Na2HgIn2Cl6 (C2/m); r²SCAN+rVV10; closest In–Cl contact distance: 2.45 angstrom; closest Na–Cl contact distance: 2.74 angstrom; closest Hg–In contact distance: 3.52 angstrom
type III GdKO$_{12}$P$_4$; DFT-r2SCAN; closest P–O contact distance: 1.48 angstrom; closest Gd–O contact distance: 2.32 angstrom; closest K–O contact distance: 2.76 angstrom
I$_3$P$_2$SbSr$_6$ (C2/m, monoclinic); r²SCAN+rVV10; closest Sr–P contact distance: 3.03 angstrom; closest Sr–Sb contact distance: 3.21 angstrom; closest Sr–I contact distance: 3.44 angstrom
Sn$_7$Zr$_{10}$ (P$\bar{3}$1m, trigonal); DFT-r2SCAN; closest Zr–Sn contact distance: 2.81 angstrom; closest Zr–Zr contact distance: 2.97 angstrom
CsNaO$_8$Ru$_2$ (C2/m, monoclinic); DFT-r2SCAN; closest Ru–O contact distance: 1.71 angstrom; closest Na–O contact distance: 2.31 angstrom; closest Cs–O contact distance: 3.07 angstrom
C$_{19}$H$_{14}$Cl$_3$N$_2$ORh (P$\bar{1}$, triclinic); r²SCAN+rVV10; closest Rh–Cl contact distance: 2.35 angstrom
Li2PaCoH8 (P2/m); DFT-r2SCAN; closest Co–H contact distance: 1.55 angstrom; closest Li–H contact distance: 1.79 angstrom; closest Pa–H contact distance: 2.35 angstrom
Ca$_2$MgO$_6$Po (P2$_1$/c, monoclinic); DFT-r2SCAN; closest Po–O contact distance: 2.04 angstrom; closest Mg–O contact distance: 2.09 angstrom; closest Ca–O contact distance: 2.33 angstrom
AgGe$_2$Sc (P4/mmm, tetragonal); DFT-r2SCAN; closest Ag–Ge contact distance: 2.90 angstrom; closest Sc–Ge contact distance: 2.90 angstrom
CdRh$_3$Zr$_2$ (P$\bar{3}$m1, trigonal); DFT-r2SCAN; closest Zr–Rh contact distance: 2.72 angstrom; closest Rh–Cd contact distance: 2.81 angstrom
CoCuF$_6$Pb (C2/c, monoclinic); r²SCAN+U; closest Cu–F contact distance: 1.93 angstrom; closest Co–F contact distance: 1.99 angstrom; closest Pb–F contact distance: 2.43 angstrom
O$_2$Rb$_2$Zn (Ibam, orthorhombic); DFT-r2SCAN; closest Zn–O contact distance: 2.01 angstrom; closest Rb–O contact distance: 2.82 angstrom